Calculations on Ge (100) on top of Ca4Sb2O (001), fit 2 with r2SCAN+rVV10 yield an ideal work of separation (W_sep) of 0.921 J/m², a minimum distance across the interface d_min of 2.78 angstrom and an interface dipole Δ of 1.08 eV.

With r2SCAN, we obtain for Nb3B4 in Immm a ρ of 7.30 g/cm^3, an energy above the lowest-energy combination of other phases of -6 meV per atom, an E_coh per atom of 7.11 eV/atom and a N(E_F) of 0.28 per eV per atom. Experimentally, it has a density of 7.333 g/cm³ (D7b, orthorhombic, calculated from the unit cell).

With r2SCAN+rVV10, we obtain for Nb2Se9 (010) on top of GdInO3 (11-20) an ideal work of separation (W_sep) of 0.624 J/m², a minimum distance across the interface d_min of 1.86 angstrom and an interface dipole Δ of 0.770 eV.

With r2SCAN+rVV10 with HSE06 band edges, we obtain for hexagonal MoS2 (0001)/GaAs (111)A, fit 3 a valence band offset ΔE_v (positive if lower in GaAs) of -0.735 eV and a conduction band offset ΔE_c (positive if lower in GaAs) of -0.595 eV.

With r2SCAN+rVV10 with HSE06 band edges, we obtain for NaLuS2 (10-14)/tetragonal BaTiO3 (110), fit 3 a valence band offset ΔE_v (positive if lower in BaTiO3) of 1.93 eV and a conduction band offset ΔE_c (positive if lower in BaTiO3) of 1.89 eV.

With r2SCAN+rVV10 with HSE06 band edges, we obtain for BaSnO3 (100)/CuGaTe2 (110), fit 2 a valence band offset ΔE_v (positive if lower in CuGaTe2) of -2.58 eV and a conduction band offset ΔE_c (positive if lower in CuGaTe2) of -1.19 eV.

With r2SCAN+rVV10 with HSE06 band edges, we obtain for Fdd2 Y3Ge5(001) on P4mm BaTiO3(100) (remark: this method failed a lab check: a barrier's change between two metals on one substrate) an n-type barrier height of 0.227 eV and a p-type barrier height of 3.06 eV.

Calculations on the RuB2 (001)/Cu3AsS4 (010) interface with r2SCAN+rVV10 with HSE06 band edges (remark: this method failed a lab check: a barrier's change between two metals on one substrate) yield an n-type barrier height of 0.499 eV and a p-type barrier height of 0.470 eV.

Calculations on NiSb (10-10) on top of NiSi (011) with r2SCAN+rVV10 yield an ideal work of separation (W_sep) of 2.36 J/m², a minimum distance across the interface d_min of 2.29 angstrom and a V_CPD of -0.0424 eV.

Calculations on ThSe (100) on top of YSb (100) with r2SCAN+rVV10 yield an ideal work of separation (W_sep) of 0.804 J/m², a minimum distance across the interface d_min of 3.12 angstrom and a V_CPD of -1.30 eV.

With r2SCAN+rVV10 with HSE06 band edges, we obtain for SnSe (010) [Cmcm]/Si (110), fit 2 a valence band offset ΔE_v (positive if lower in Si) of 0.307 eV and a conduction band offset ΔE_c (positive if lower in Si) of -0.319 eV.

Calculations on In (110) on top of Nb3Te4 (10-10) with r2SCAN+rVV10 yield an ideal work of separation (W_sep) of 1.18 J/m² and a minimum distance across the interface d_min of 2.88 angstrom.

Calculations on cubic La2O3 (110)/BaSnO3 (110) with r2SCAN+rVV10 with HSE06 band edges yield a valence band offset ΔE_v (positive if lower in BaSnO3) of 1.28 eV and a conduction band offset ΔE_c (positive if lower in BaSnO3) of 3.61 eV.

Calculations on hexagonal CuAlO2 (10-10)/tetragonal BaTiO3 (100) with r2SCAN+rVV10 with HSE06 band edges yield a valence band offset ΔE_v (positive if lower in BaTiO3) of 1.77 eV and a conduction band offset ΔE_c (positive if lower in BaTiO3) of 1.99 eV.

With r2SCAN, we obtain for Y8CN3 in R-3m a ρ of 4.89 g/cm^3, an energy above the lowest-energy combination of other phases of 51 meV per atom, an E_coh per atom of 5.61 eV/atom and a N(E_F) of 0.47 per eV per atom.

Calculations on the magnesium zinc sulfide MgZnS2 in Pna21 with derived from HSE06 and from an estimate of the branch point (r2SCAN) yield an E_BP − E_CBM (shifted) of -1.718 eV.

With r2SCAN+rVV10 with HSE06 band edges, we obtain for Sb2S3 (100)/InP (100) a valence band offset ΔE_v (positive if lower in InP) of -0.444 eV and a conduction band offset ΔE_c (positive if lower in InP) of -0.0411 eV.

With r2SCAN with hybrid band edges, we obtain for a-Si0.7Sc0.3O1.59N0.18 on a GaN substrate (remark: a learned potential made the glass) a valence band discontinuity (barrier for holes) of 1.15 eV.

With r2SCAN+rVV10, we obtain for TaS2 (0001) on top of Hf3Al3C5 (0001) an ideal work of separation (W_sep) of 3.15 J/m², a minimum distance across the interface d_min of 2.30 angstrom and a V_CPD of 2.87 eV.

Calculations on HfB2 (0001) on top of ErAuSn (110) with r2SCAN+rVV10 (remark: this method failed a lab check: work of separation) yield an ideal work of separation (W_sep) of 3.32 J/m².

With r2SCAN+rVV10, we obtain for ZrW2 (100) on top of ErSb (100) an ideal work of separation (W_sep) of 2.36 J/m², a minimum distance across the interface d_min of 2.68 angstrom and a V_CPD of 0.0302 eV.

Calculations on the Al (111)/GaS (0001) interface with r2SCAN+rVV10 with HSE06 band edges (remark: this method failed a lab check: a barrier's change between two metals on one substrate) yield an n-type barrier height of 0.398 eV and a p-type barrier height of 1.88 eV.

With r2SCAN+rVV10, we obtain for TiN (100) on top of LaP (100) (remark: this method failed a lab check: work of separation) an ideal work of separation (W_sep) of 0.881 J/m².

Calculations on TiAl3 (001) on top of HfGeTe4 (010) with r2SCAN+rVV10 (remark: this method failed a lab check: work of separation) yield an ideal work of separation (W_sep) of 1.34 J/m².